## quartz (silica) (P3_221, No. 154), Mg_Si–C_Si complex, charge -1, spin 1/2, about C1 symmetry, nucleus: Si with 4 O at 1.56 to 1.65 Å, 4.66 Å from the atom with the most spin
HSE06 hybrid DFT results
net spin on the atom (in its Voronoi cell): 0.001 electrons

## monoclinic hafnia, W_Hf center, charge 0, spin 1, about C1 symmetry, nucleus: Hf with 7 O at 2.05 to 2.24 Å, 3.42 Å from the atom with the most spin
DD-PBE0 on HSE06 geometries results
net spin on the atom (in its Voronoi cell): 0.004 electrons

## 4H-silicon carbide, V_C–N_C complex, 4H polytype, charge 0, spin 1/2, on the hexagonal site of C and the quasi-cubic site of C, about Cs symmetry, nucleus: Si with 2 C at 2.01 Å and 3 Si at 2.37 to 2.63 Å, 2.63 Å from the atom with the most spin
DD-PBE0 on HSE06 geometries results
net spin on the atom (in its Voronoi cell): 0.114 electrons

## Si (silicon), Rh_i center, charge 0, spin 1/2, about C2v symmetry, nucleus: Rh with 10 Si at 2.41 to 2.89 Å, part of the defect and with the most spin
PBEsol on HSE06 geometries results
remark: not a gapped ground state in this method; sensitive to the k-mesh
net spin on the atom (in its Voronoi cell): 0.257 electrons

## beta-silicon nitride, S_N center, charge -2, spin 1/2, on the N site with 3 Si at a mean 1.74 Å, about C1 symmetry, nucleus: Si with 4 N at 1.69 to 1.75 Å, 5.46 Å from the atom with the most spin
HSE06 hybrid DFT results
remark: this charge is never the stable one
net spin on the atom (in its Voronoi cell): 0.005 electrons
net s spin on the atom (in its PAW sphere): 0.002 electrons
net p spin on the atom (in its PAW sphere): 0.002 electrons

## GaP (gallium phosphide), V_P–V_Ga complex, charge -1, spin 1/2, about Cs symmetry, nucleus: Ga with 4 P at 2.36 to 2.38 Å, 3.75 Å from the atom with the most spin, mean of 2 alike
PBEsol on HSE06 geometries results
remark: this charge is never the stable one
net spin on the atom (in its Voronoi cell): 0.011 electrons

## zinc-blende Si0.5Ge0.5, Cu_i center, an ordered alloy, charge 0, spin 1/2, about Td symmetry, nucleus: Si with 4 Ge at 2.41 to 2.44 Å and 1 Cu at 2.45 Å, 2.45 Å from the atom with the most spin, mean of 4 alike
DD-PBE0 on HSE06 geometries results
remark: probably depends on the cell's size
net spin on the atom (in its Voronoi cell): 0.019 electrons

## HfZrO4 (Pc), F on O's site next to a vacancy of O, polar orthorhombic phase, Hf and Zr in alternate (001) planes, charge 0, spin 1/2, on the O site with 2 Hf and 1 Zr at a mean 2.11 Å and the O site with 2 Hf and 2 Zr at a mean 2.19 Å, about C1 symmetry, nucleus: Zr with 6 O at 2.05 to 2.27 Å, 3.53 Å from the atom with the most spin
DD-PBE0 on HSE06 geometries results
net spin on the atom (in its Voronoi cell): 0.127 electrons